rev-vdW-DF2//r2SCAN+rVV10 predicts that the reaction H* + H* → H2(g) (recombinative desorption) at two bonded surface atoms (Ga-H and As-H) on otherwise clean GaAs(110), strained by +1.5% in its plane (1.39 nm² cell) (remark: r2SCAN+rVV10 missed its lab check on barriers; a higher saddle may lie on the way) has a forward activation energy of 1.30 eV and an energy barrier of the reverse surface reaction, from adsorbed products of 1.33 eV.
r2SCAN+rVV10 gives anion-site Se-doped (2.08%) layered hexagonal Zn0.67Mg0.33O, constrained flat (σ = 0, single SQS configuration, Zn32Mg16O47Se) (remark: not checked against measurements) an a of 3.450 angstrom and a unit-cell edge c of 4.393 angstrom.
LAK with a full core hole on r2SCAN geometries predicts that a random O atom in underdense amorphous InGaZnO4 of density 4.75 g/cm³ (non-defective) (remark: such values missed their lab check; a learned potential made the glass) has an arithmetic mean of the oxygen K-edge onsets of the 3 sites with bonds to 2 indium, 1 gallium and 1 zinc atoms (defined at 0.25 Mb, 1 eV spectral broadening, energy axis calibrated with the measured ZnO peak) of 531.89 eV, a photon energy at which the O K-edge cross-section first reaches 0.25 Mb, averaged over the 4 sites bonded to 2 In and 1 Zn (1 eV broadening, calibrated to the measured ZnO peak) of 530.84 eV, a photon energy at which the O K-edge cross-section first reaches 0.25 Mb, averaged over the 6 sites bonded to 1 In and 2 Ga (1 eV broadening, calibrated to the measured ZnO peak) of 532.29 eV, an arithmetic mean of the oxygen K-edge onsets of the 14 sites with bonds to 1 indium, 1 gallium and 1 zinc atoms (defined at 0.25 Mb, 1 eV spectral broadening, energy axis calibrated with the measured ZnO peak) of 531.64 eV, an arithmetic mean of the oxygen K-edge onsets of the 4 sites with bonds to 1 indium, 1 gallium and 2 zinc atoms (defined at 0.25 Mb, 1 eV spectral broadening, energy axis calibrated with the measured ZnO peak) of 531.70 eV and a photon energy at which the O K-edge cross-section first reaches 0.25 Mb, averaged over the 4 sites bonded to 1 In and 2 Zn (1 eV broadening, calibrated to the measured ZnO peak) of 531.28 eV.
G0W0@ωB97X-D3(BJ)//ωB97X-D3(BJ) predicts that gaseous LuOCl (name: chlorooxolutetium) (remark: not checked against measurements) has a binding energy of the occupied level numbered 1 from the HOMO, degenerate sets counted once of 9.4 eV, a binding energy of the occupied level numbered 2 from the HOMO, degenerate sets counted once of 9.8 eV, a binding energy of the occupied level numbered 3 from the HOMO, degenerate sets counted once of 11.2 eV, a binding energy of the occupied level numbered 4 from the HOMO, degenerate sets counted once of 11.9 eV, a binding energy of the occupied level numbered 5 from the HOMO, degenerate sets counted once of 15.8 eV and a binding energy of the occupied level numbered 6 from the HOMO, degenerate sets counted once of 16.0 eV.
r2SCAN+rVV10 predicts that a Hf atom (bonded to 4 O, and to Ru of the surface) of intact adsorbed Hf(OEt)4 on clean (0001) surface of ruthenium (θ = 0.63 nm⁻²) has a shortest Hf–O bond length of 1.92 angstrom, a longest Hf–O bond of 2.12 angstrom, a Hf(adsorbate)-Ru(surface) bond distance of 2.61 angstrom and a height above the topmost non-hydrogen atom of the adsorbate-free surface of 2.3 angstrom.
HSE06 hybrid DFT predicts that a K interstitial defect in α-quartz silicon(IV) oxide (charge 0, spin 1/2, about C1 symmetry, nucleus: O with 2 Si at 1.60 to 1.75 Å and 1 K at 2.76 Å, 1.75 Å from the atom with the most spin) (remark: this charge is never the stable one) has a ¹⁷O Fermi contact term of -116 MHz, a ¹⁷O anisotropic HFCC A_aniso (A∥ = A_iso + 2A_aniso) of -19.0 MHz, a ¹⁷O quadrupole coupling constant of -4.01 MHz, a η_EFG of 0.79, a local spin population from Voronoi analysis of 0.132 electrons and a s-projected spin magnetization within the atom's PAW sphere of 0.013 electrons.
r2SCAN+rVV10 predicts that a C atom (bonded to 3 H and C; one of 2 alike) of intact adsorbed AlMe2(OiPr) on clean (111) surface of aluminum (θ = 0.91 nm⁻²) has an interatomic distance between bonded C and H atoms of 1.09 angstrom, a d_C-C of 1.51 angstrom and a height above the topmost non-hydrogen atom of the adsorbate-free surface of 3.9 angstrom.
HSE06 hybrid DFT gives In at the Cd position in Mg3CdTe4 (space group P-43m) (ordered alloy) (remark: spin-orbit coupling matters here, and is left out; a charge may not be stable; the host's gap may be too narrow; this method missed its lab check) a (+/0) level relative to the valence band maximum of 2.20 eV, a (+/0) level's depth below the conduction band minimum of 0.56 eV, a (0/-) level relative to the valence band maximum of 2.27 eV and a (0/-) level's depth below the conduction band minimum of 0.48 eV.
optB88-vdW on rev-vdW-DF2 geometries gives an ordered monolayer of the phosphonic acid C4H11O3P (R-PO(OH)2 → RPO3H* + ½ H2, R = butyl) on Ta-terminated (0001) face of θ-TaN (grafting density 3.36 molecules/nm², 1 per simulation cell) (remark: not checked against measurements; noisy by about 0.05 eV) a work function of the surface without the monolayer of 5.26 eV.
harmonic transition-state theory on r2SCAN+rVV10//rev-vdW-DF2 predicts that the reaction RhCl(PF3)2* → RhCl(PF3)* + PF3* on Rh(111) precovered with 23.5 B per nm² (1.57 nm² cell) (remark: the same calculation in rev-vdW-DF2 missed its lab check on clean surfaces' barriers; the surface itself rearranges; a bond is so stretched that an adsorbate may be little more than its pieces; the layer rearranges into a higher form than its reference, and a lower one may exist; it may split as it lands; the layer has a lower arrangement that the search missed; the barrier may be far too high, as the path may not begin at the reactant's lowest pose; the search may have missed a lower arrangement of the layer; the slab's lower magnetic state isn't used; may be too fast, as any rise to the separated fragments isn't counted) has a log10 kf(200 °C) in s⁻¹ of 0.9, a log10 kf(300 °C) in s⁻¹ of 3.1 and a log10 kf(400 °C) in s⁻¹ of 4.7.
DFT-LDA gives a SnS2-supported SnSSe layer (S-Sn-Se upward) in AbC BaC registry (registry given bottom first, anions in caps, strained to a shared lattice constant a) (remark: not checked against measurements) a VBM energy with the top-side vacuum level set to zero of -6.001 eV and an EC − E_vac,top of -5.275 eV.
optB86b-vdW on r2SCAN geometries predicts that vacancy-mediated Be diffusion in dipalladium silicide (space group P-62m) (on the Pd sublattice, in a pair with one Pd vacancy) (remark: not checked against measurements) has a solute–vacancy binding energy (positive = attractive) of 0.13 eV.
r2SCAN+rVV10 gives Mg-Si co-doped wurtzite AlN with 16.7% Mg and 16.7% Si on the cation sites (Al32Mg8Si8N48 SQS (one configuration), (0001) film strained biaxially by -1%, homogeneous +P to -P or reverse switching through the layered hexagonal structure) (remark: this method missed its lab check; real films switch at far lower fields) an ideal coercive field from the steepest point of the switching energy profile, forward of 42.7 MV/cm and a backward-switching intrinsic Ec, from the steepest gradient of the energy–polarization path of 43.0 MV/cm.
HSE06 hybrid DFT gives a complex of N at the O position and N at the O position in rhombohedral perovskite lanthanum aluminum oxide (minimum-energy configuration at every charge state) (remark: rough, as the host's stress is far from linear; not checked against measurements) an Ω_rel for q = +3 with EF at the valence-band maximum of 15.0 Å^3 and a charge-state +3 relaxation volume, Fermi level pinned to the conduction band edge of 10.7 Å^3.
rev-vdW-DF2 predicts that an ordered monolayer of the alkyne C8H6 (Ge-H* + R-C≡CH → Ge-CH=CHR*, R = phenyl) on Ge(111), with one H on each top Ge atom (3.61 molecules per nm², 2 per cell) (remark: not checked against measurements) has a per-molecule reaction energy ΔEr (from the uncoated surface and gaseous reactant, ΔEr < 0 favorable) of -2.24 eV and an areal reaction energy ΔE/A (uncoated surface and gas as reference, ΔE < 0 favorable) of -8.1 eV/nm².
r2SCAN ΔSCF gives a complex of the N vacancy and Zr at the Al position in 2H-aluminium nitride (charge -2, atom: Al with 3 N at 1.97 to 1.98 Å, 1.8 Å from the defect) (remark: such values missed their lab check, which had only other elements) an Al 2p core-electron binding energy shift (ΔCEBE) relative to the pristine lattice of -2.06 eV, an initial-state Al 2p binding-energy shift with respect to the pristine crystal of -1.47 eV and a final-state contribution to the Al 2p core-level shift relative to the perfect crystal of -0.59 eV.